Task: estimate the harmonic transition-state theory on RPBE//rev-vdW-DF2 result for the reaction HCl* → Cl* + H* on Mo(110) (remark: probably too high; no saddle, as the path falls straight to the products).
Answer: log10 of the forward rate constant in s⁻¹ (200 °C) 12.9, log10 of the forward rate constant in s⁻¹ (300 °C) 13.0, log10 of the forward rate constant in s⁻¹ (400 °C) 13.1, log10 of the backward rate constant in s⁻¹ (300 °C, per site at unit coverages) -5.2 and log10 of the reaction probability per collision from the gas (300 °C) -1.8

Task: estimate the optB88-vdW//rev-vdW-DF2 result for the dissociation of adsorbed CH₃C(CH)OH into adsorbed CH₃C(C)OH and H on Ru(0001) (remark: not checked against measurements).
Answer: reaction energy (each species adsorbed separately) -0.45 eV

Task: estimate the rev-vdW-DF2 result for the band of the Si-O stretch of OH bonded to Si (mixed with the motion of the slab's own bonds; the lower in wavenumber of 2 such; one mode per cell) at the reacting site before the step O-H* + Si2Cl6 → O-Si(SiCl3)Cl2* + HCl (SiCl3 = trichlorosilyl) on a-SiO₂ terminated by OH at an areal density of 4.1 nm⁻² (in-plane cell area of 1.5 nm²) (remark: such values missed their lab check in r2SCAN+rVV10; one small patch, and a learned potential made the glass; less sure, as it couples to atoms that were held).
Answer: harmonic wavenumber 897 cm-1

Q: What does r2SCAN ΔSCF give for a Ga atom (neighbours O at 1.88, 1.90, 1.93 and 1.99 Å; H at 1.67 Å; nearest metal Zn at 2.93 Å; 1.67 Å from the defect) at interstitial H (charge -1; as H on metal; nearest metals Ga at 1.7 Å, Ga at 2.0 Å, Zn at 2.9 Å, Ga at 2.9 Å and Ga at 3.4 Å) in InGaZnO₄ (amorphous, low density, 5.53 g/cm³) (remark: not checked against measurements; a learned potential made the glass; usually not the lowest form at this charge; includes a lasting rearrangement of the glass; without the cell's charged background, about 0.2 eV higher per unit of positive charge)?
A: The core-level Ga 2p binding-energy shift (relative to its element's mean in the defect-free film) is -0.23 eV.

Task: estimate the r2SCAN result for S on C's site in 4H-SiC (P63mc) (on the hexagonal site of C, net spin 0 μB at charge +2 and 1 μB at charge +1) (remark: this method missed its lab check).
Answer: transition level above valence band (+2/+1) 2.09 eV and transition level below conduction band (+2/+1) 0.51 eV

Task: estimate the r2SCAN+rVV10 result for 1-octanethiol adsorbed on bare Cu(111) (1.48 nm² cell).
Answer: shortest distance from the molecule's S to the surface's Cu 2.34 Å and net Bader charge of the adsorbed molecule 0.02 e

Q: What does PBEsol give for interstitial P in B1 magnesium oxide (at the energy minimum of the migration path) (remark: not checked against measurements)?
A: The lowest principal value of the elastic dipole (positive if it expands the crystal) (charge -1, Fermi level at the valence band top) is 31.4 eV, the middle principal value of the elastic dipole (positive if it expands the crystal) (charge -1, Fermi level at the valence band top) is 36.5 eV and the highest principal value of the elastic dipole (positive if it expands the crystal) (charge -1, Fermi level at the valence band top) is 36.5 eV.

Q: What does r2SCAN give for C on Si's site next to Pt on Si's site in diamond cubic Si (Fd-3m) (charge 0, C3v symmetry)?
A: The mean distance from C to 3 Si neighbours (for the defect's C, 64-site cell, one k-point) is 1.972 Å and the net spin moment is 0 μB.

Q: What does BEEF-vdW on rev-vdW-DF2 geometries give for an ordered monolayer of the thiol C12H26S (R-SH → RS* + H*, R = dodecyl, H* on a surface anion) on bare rutile SnO2(110) (grafting density 2.33 molecules/nm², 1 per simulation cell) (remark: not checked against measurements; sensitive to the slab's thickness)?
A: The reaction energy per molecule (from the uncoated surface and the gas, negative if favourable) is -2.32 eV.

Q: What does r2SCAN on r2SCAN+rVV10 geometries give for a Cl atom (bonded to Ta; Cl-Ta 2.33 Å) of intact adsorbed TaCl5 on hydroxylated monoclinic HfO₂(-111) surface (2.3 terminal OH/nm², 2.3 bridging OH/nm²) (areal coverage of 0.76 per square nanometer) (remark: a bond of the surface opens)?
A: The Bader charge of Cl (ground state) is -0.55 e, the Bader charge of Cl (with the core hole, counting its charge) is 0.09 e and the adsorbate's gain of Bader electrons with the core hole (which overstates the charge transfer) is 0.24.

Task: estimate the ωB97M-V//ωB97X-D3(BJ) result for gaseous W(OH)3 (name: trihydroxotungsten) (remark: not checked against measurements).
Answer: anion vertical detachment energy 1.02 eV

Task: estimate the RPBE on r2SCAN+rVV10 geometries result for lone chromium atom on a free-standing one-layer h-BN membrane with a 21.8° pentagon/heptagon tilt grain boundary of the B-B bonded type (remark: the same calculation in r2SCAN+rVV10 missed its lab check).
Answer: binding energy (at its deepest site, against the free atom, positive if bound) 0.34 eV, energy relative to the free atom (at the transition state for passing through) 2.12 eV, energy relative to an adatom on the pristine sheet (at its deepest site) -0.47 eV and energy relative to an adatom on the pristine sheet (at the transition state for passing through) 1.99 eV

Q: What does ωB97M-V//ωB97X-D3(BJ) give for the gas-phase reaction Si(OCH3)3(CH2CH2CH3) + C6H5OH → Si(OCH3)2(OC6H5)(CH2CH2CH3) + CH3OH (second reactant: a molecular model of a phenolic hydroxyl; surface modeled: an oxidised carbon mask, or a resist)?
A: The Eckart tunneling factor at the highest transition state (100 °C) is 1.1, the Eckart tunneling factor at the highest transition state (200 °C) is 1, the Eckart tunneling factor at the highest transition state (300 °C) is 1 and the Eckart tunneling factor at the highest transition state (400 °C) is 1.

Q: What does r2SCAN give for the complex formed by a Be substitutional on Ga and a S substitutional on O in β-gallium oxide (C2/m) (charge +3, at a 6-fold site of Ga and a 4-fold site of O, C1 but nearly Cs symmetry, local vibrational mode: the highest of 3) (remark: its lab check passed, but had no case like this; the structure may be metastable in r2SCAN)?
A: The isotope shift of the harmonic wavenumber (³⁴S in place of ³²S at the defect's S) is -6.2 cm-1 and the isotope shift of the harmonic wavenumber (¹⁸O in place of ¹⁶O at an O 1.58 Å from the defect's S) is -12.7 cm-1.

Task: estimate the ωB97X-D3(BJ) result for gaseous MoSF3⁻ (triplet, anion of: trifluorosulfidomolybdenum).
Answer: Hirshfeld charge on the Mo atom 0.59 e, Hirshfeld charge on the S atom -0.54 e, least positive Hirshfeld charge on one F atom -0.36 e, most positive Hirshfeld charge on one F atom -0.35 e, Hirshfeld spin population on the Mo atom 1.65 and Hirshfeld spin population on the S atom 0.10

Task: estimate the a collision-limit estimate on PBE0-D3(BJ) result for the gas-phase reaction BMe2(OEt) → BMe2 + OEt (remark: not checked against measurements).
Answer: log10 of an upper bound on the high-pressure rate constant in s⁻¹ (200 °C) -39.7, log10 of an upper bound on the high-pressure rate constant in s⁻¹ (300 °C) -29.2 and log10 of an upper bound on the high-pressure rate constant in s⁻¹ (400 °C) -21.8

Task: estimate the ωB97M-V//PBE0-D3(BJ) result for the gas-phase reaction [Al(SiH3)3]2 → 2 Al(SiH3)3 (remark: not checked against measurements).
Answer: dissociation enthalpy at 298 K 116.5 kJ/mol, Gibbs energy of reaction at 298 K and 1 bar 45 kJ/mol, Gibbs energy of reaction at 500 K and 1 bar -3 kJ/mol and Gibbs energy of reaction at 700 K and 1 bar -49 kJ/mol

Q: What does HSE06-D3(BJ)//r2SCAN+rVV10 give for the reaction O-H* + HfI4 → O-HfI3* + HI on a-Ta₂O₅ with an OH site density of 4.7 sites/nm² (A = 1.27 nm² per cell) (remark: r2SCAN+rVV10 missed its lab check on barriers; one patch of a glass that a learned potential made; the slab has a lower form)?
A: The transition-state energy (relative to the separated reactants) is -2.27 eV.

Q: What does r2SCAN with HSE06 band edges give for Y on Si's site in β-Si3N4 (P63/m) (remark: such peaks were too low in GaN; this method missed its lab check on levels)?
A: The emission peak if radiative (electron capture at charge 0) is 2.87 eV.

Q: What does harmonic transition-state theory on r2SCAN+rVV10//rev-vdW-DF2 give for the reaction Ru(dmbd)* → Ru* + dmbd* on Ru/Si-terminated CsCl-type RuSi(110) (dmbd: 2,3-dimethylbutadiene) (remark: the same calculation in rev-vdW-DF2 missed its lab check on barriers; the barrier may be too low, as DFT didn't follow the whole path; DFT didn't follow the whole path; the saddle is mainly another motion than the bond's breaking)?
A: The log10 of the forward rate constant in s⁻¹ (200 °C) is -7.2, the log10 of the forward rate constant in s⁻¹ (300 °C) is -3.6, the log10 of the forward rate constant in s⁻¹ (400 °C) is -1.1 and the log10 of the backward rate constant in s⁻¹ (300 °C, per site at unit coverages) is 6.7.

Task: estimate the HSE06 result for near-interface V_O, monoclinic ZrO₂(001) on amorphous SiO₂ (depth 1.5 Å into m-ZrO₂ measured from interface 1, 3 Zr neighbours) (remark: one site in one model; this method missed its lab check).
Answer: transition level above valence band of monoclinic ZrO2 (+1/0) 4.01 eV, transition level below conduction band of monoclinic ZrO2 (+1/0) 1.20 eV, transition level above valence band of amorphous SiO2 (+1/0) 4.55 eV, transition level below conduction band of amorphous SiO2 (+1/0) 2.92 eV, transition level above valence band of monoclinic ZrO2 (0/-1) 4.90 eV and transition level below conduction band of monoclinic ZrO2 (0/-1) 0.31 eV

Q: What does BEEF-vdW on rescaled rev-vdW-DF2 geometries give for Ta in place of one Si atom 5.1 Å below the Si-terminated PtSi(011) surface (axes b < a < c) (remark: the same calculation in rev-vdW-DF2 missed its lab check on pure metals)?
A: The substitution energy (Ta taken from solid Ta, Si returned to solid Si) is 1.88 eV.

Q: What does PBEsol give for B substituting for Si at the Σ5 (310)[001] symmetric tilt grain boundary in fluorite CoSi₂ (area per solute atom of 0.89 nm²) (remark: not checked against measurements; the fracture surfaces are metastable)?
A: The Rice-Wang change in the work of separation per solute atom (negative if embrittling) (solute at its most stable site on either fracture surface) is -0.37 eV.

Q: What does r2SCAN+rVV10 give for a surface N atom (bonded to 5 Ti, and to Mo of the adsorbate; level with the adsorbate-free surface's top heavy atom) beside intact adsorbed MoF6 on bare TiN(100) (coverage 0.86 per nm²)?
A: The shortest bond length N-Ti is 2.03 Å, the longest bond length N-Ti is 2.22 Å and the bond length N-Mo (to the adsorbate) is 2.11 Å.

Task: estimate the transition-state theory on CCSD(T)//PBE0-D3(BJ) result for the gas-phase reaction GeH3(NEtMe) → GeH3(NHMe) + C2H4 (remark: not checked against measurements).
Answer: log10 of the high-pressure rate constant in s⁻¹ (200 °C) -16.7, log10 of the high-pressure rate constant in s⁻¹ (300 °C) -11.5 and log10 of the high-pressure rate constant in s⁻¹ (400 °C) -7.8

Task: estimate the r2SCAN-D4/SMD//B3LYP-D4 with 12 explicit outer waters result for the aqueous half-reaction [MoO(OH)3(H2O)] + H2O + e⁻ ⇌ [Mo(OH)5(H2O)]⁻ (remark: the method's mean absolute error on like measurements is 0.30 V).
Answer: standard reduction potential vs SHE -0.93 V

Task: estimate the ωB97M-V//ωB97X-D3(BJ) result for the gas-phase dissociation GaMe2(NEtMe)⁻ → GaMe2 + NEtMe⁻ (remark: not checked against measurements; the ion is at best metastable).
Answer: dissociation energy at 0 K 2.58 eV

Task: estimate the r2SCAN+rVV10//rev-vdW-DF2 result for the fragmentation of surface-bound MoO(NH₃) into surface-bound MoO and NH₃ on the (001) face of beta-Mo₂N terminated by molybdenum and nitrogen (remark: the same calculation in rev-vdW-DF2 missed its lab check).
Answer: activation barrier from the adsorbed reactant 1.19 eV

Task: estimate the optB88-vdW//rev-vdW-DF2 result for the dissociation of adsorbed CH₂CH into adsorbed CH₂C and H on Rh(111) (remark: not checked against measurements).
Answer: reaction energy (each species adsorbed separately) -0.44 eV

Task: estimate the PBEsol result for Nd-doped zinc-blende AlN (8.33% of cations replaced) (zero stress, one Al₄₄Nd₄N₄₈ special quasirandom structure (SQS)) (remark: not checked against measurements).
Answer: energy relative to the wurtzite phase 47.1 meV per formula unit

Q: What does r2SCAN + Boltzmann transport with a constant mean free path give for IrGa2 (Cmcm) (r2SCAN structure, axes a < c < b) (remark: not checked against measurements)?
A: The transverse orbital magnetoresistance Δρ/ρ (averaged over three axes, with field times mean free path at 100 T nm) is 0.59 %, the transverse orbital magnetoresistance Δρ/ρ (averaged over three axes, with field times mean free path at 1000 T nm) is 24 %, the longitudinal orbital magnetoresistance Δρ/ρ (averaged over three axes, with field times mean free path at 100 T nm) is 0.23 % and the longitudinal orbital magnetoresistance Δρ/ρ (averaged over three axes, with field times mean free path at 1000 T nm) is 8.0 %.

Q: What does r2SCAN on r2SCAN+rVV10 geometries give for a C atom (in C3H5O2; bonded to 3 H and C) of reacted EtCOOH (split into C3H5O2 (on Zr) and H (on O)) on surface-hydroxylated m-ZrO₂(-111) (4.5 OH_br/nm²) (areal coverage of 0.75 per square nanometer) (remark: other products may be lower)?
A: The Bader charge of C (ground state) is -0.01 e, the Bader charge of C (with the core hole, counting its charge) is -1.10 e and the adsorbate's gain of Bader electrons with the core hole (which overstates the charge transfer) is 0.10.